Simulation summary

| Crystal | Space group | Functional | Remark | Total energy with respect to the R3c structure [meV/atom] |
|---|---|---|---|---|
| LiTaO$_3$ (lithium tantalate) | No. 63 | PBE | doubtful: it includes the strain energy of another functional's geometry | 147.2 |